Formula & Symmetry & Theory & Atomic volume [Å³ per atom] \\
\hline
ordered ScP$_{0.5}$Sb$_{0.5}$ & C2/m & HSEsol+SOC & 21.1 \\
BaIn$_2$Te$_4$ & I422 & r2SCAN & 38.6 \\
NbRh2Al3 & P4/mmm & PET-OMat-S (machine-learned potential) & 14.6 \\
Pb$_2$Zr$_3$O$_8$ & C2/m & vdW-DF3-opt1 & 15.7 \\